Computed values

1. Σ51 (1 1 10)[1-10] symmetric tilt grain boundary in bcc Mo: r²SCAN d_min(Mo-Mo) 2.39 Å
2. C (Fd-3m), Mg migration by the interstitial mechanism, path: the lowest for long-range travel, charge +2: HSE E_mig 2.18 eV
3. Si(100)-2×1 with the dangling bond of every dimer atom saturated by one H, etch step (*Si)2(*SiH)SiCl + HF(g) → (*Si)2SiClF + *SiH2 (HF breaking the Si-Si dimer bond), computational cell spanning 1.18 nm² in the surface plane: HSE06-D3(BJ)//r2SCAN+rVV10 with a ωB97M-V cluster correction (remark: not checked against measurements) E_ads = E(surface + reactant) − E(surface) − E(reactant) -0.29 eV, ΔE (separated reactants → product) -1.37 eV
4. gas-phase reaction Ti(OMe)4 → Ti(OMe)3 + OMe: PBE0-D3(BJ) Ti-O internuclear distance to the outgoing ligand in the undissociated reactant 1.792 Å, total Wiberg-Mayer bond index to the leaving ligand 0.96, relaxed bond stiffness (inverse compliance) of the bond being cleaved 346 N/m, sum of Bader atomic charges over the leaving ligand in the reactant -0.58 e, electronic dissociation energy to unrelaxed fragments 445 kJ/mol
5. unsupported (101) nanosheet comprising 8 cationic layers of orthorhombic Pca21-HfO2, polar c axis, 1×2 supercell, 1 F⁻ adsorbed on the positive surface and as many O replaced by F on the negative surface per 73 Å² cell: r2SCAN+rVV10 (remark: not checked against measurements; includes the effect of the field from its faces' net charge) slab excess energy over the bulk crystal and isolated HF and H2O at 0 K, divided by the combined area of both faces 1.811 J/m², ΔE vs. bulk m-phase (P21/c) and free HF and H2O at 0 K 559.2 meV per cation, formation energy per surface charge pair from the bare film and HF, with H2O as byproduct (negative values are favorable) -5.072 eV
6. corundum (aluminum(III) oxide), N interstitial defect (N_i), net charge +3 e: r²SCAN (remark: such values missed their lab check; metastable, as the same atoms form a lower defect) initial-state O 1s core-level binding-energy shift relative to the perfect crystal (single atom 3.0 Å from the defect center, lower value of the 2 inequivalent sites at that distance) 1.22 eV, initial-state chemical shift of the oxygen 1s binding energy, referenced to the perfect lattice, for the atom with the higher value of 2 distinct kinds lying 3.0 Å from the centre of the defect 1.45 eV, O 1s initial-state CLS (binding-energy scale, perfect-crystal reference) of one atom at a distance of 3.8 Å from the defect centre 1.47 eV
7. InGaZnO4 (amorphous), reaction Zn-O + HF → Zn-F + H-O of one molecule with one Zn-O bond, one site picked for a low TS, d(Zn–O) = 2.05 Å, CN(attacked Zn) = 4 O, CN(leaving O) = 2 Ga + 2 Zn, angles to the bond at O = 99°, 113°, 126°: r2SCAN+rVV10 (remark: this method missed its lab check on reaction energies; a learned potential made the glass; other bonds change too; the search is unsure in glasses with a metal; the molecule falls apart with no barrier) reaction energy relative to the gas-phase molecule and the pristine glass (negative = exothermic) -0.59 eV
8. amorphous In-Ga-Zn oxide (In:Ga:Zn = 1:3:2), O atom (bonded to 1 In, 2 Ga and 1 Zn; 2.45 Å from the defect) at interstitial H (charge +1; as a hydroxyl; nearest metals Zn at 2.4 Å, Zn at 2.5 Å, In at 2.6 Å, Ga at 2.6 Å and In at 2.7 Å): r²SCAN (remark: such values missed their lab check; a learned potential made the glass) ¹⁷O quadrupolar coupling constant C_Q -1.18 MHz, quadrupolar asymmetry parameter ηQ 0.35
9. amorphous 2:2:1 indium-gallium-zinc oxide, O atom (neighbours Ga at 1.85 Å (which has 4 O), In at 2.09 Å (6 O), In at 2.11 Å (6 O)), quenched structure 4, no defects, broadening of 1 eV, energy axis shifted so the ZnO peak matches experiment: r2SCAN with half a core hole (remark: such values missed their lab check; a learned potential made the glass) E_onset (O K-edge, σ = 0.25 Mb) 531.83 eV, normalized first moment of the O K-edge XAS spectrum over 528–548 eV 538.85 eV, O K-edge NEXAFS peak position (1st of 5) 533.8 eV, hν at the 2nd of 5 O K-edge absorption maxima 537.8 eV, oxygen K-edge NEXAFS peak position (3rd peak out of 5) 539.4 eV, O K-edge XAS peak position (4th of 5 peaks) 543.0 eV
10. reaction Pt(CH3)3Cp(g) + SiH3CH3(g) → PtSi(s) + CpH(g) + 2 C2H4(g) + 3 H2(g): CCSD(T) with measured sublimation enthalpies and rev-vdW-DF2's formation energy of the solid reaction enthalpy at 298 K -0.90 eV
11. the gas-phase dissociative ionization e⁻ + c-C3F6O → C2F3O⁺ (SMILES F[C]1OC1(F)F) (rearranged) + CF3 + 2 e⁻, parent molecule: hexafluoropropylene oxide: PBE0-D3(BJ)//ωB97X-D3(BJ) thermochemical reaction threshold ΔE(0 K) 12.02 eV
12. interstitial C near the interface of SiO2 on 4H-SiC(1-100), 1.1 Å into the amorphous SiO2 from interface 1, bonded to 1 C + 1 O at charge +2, bonded to 1 O + 2 Si at charge -2, Fermi level at the VBM of 4H-SiC, against graphite: r²SCAN (remark: one site in one model; not checked against measurements) defect formation energy E_f for q = +1 2.76 eV, defect formation energy E_f for q = 0 3.83 eV